Q: What does ωB97X-D3(BJ) give for gaseous IrBr(CO)2⁻ (doublet, anion of: bromodicarbonyliridium)?
A: The Ir-Br distance is 2.490 Å, the Ir-C distance (center to ligand) is 1.831 Å, the smallest Br-Ir-C angle is 122 degrees, the largest Br-Ir-C angle is 143 degrees and the C-Ir-C angle is 96 degrees.

Task: estimate the ωB97X-D3(BJ) result for gaseous IrBr(CO)3⁻ (doublet, anion of: bromotricarbonyliridium).
Answer: Ir-Br distance 2.554 Å, shortest Ir-C distance (center to ligand) 1.843 Å, longest Ir-C distance (center to ligand) 1.916 Å, smallest Br-Ir-C angle 90 degrees, largest Br-Ir-C angle 158 degrees and smallest C-Ir-C angle 94 degrees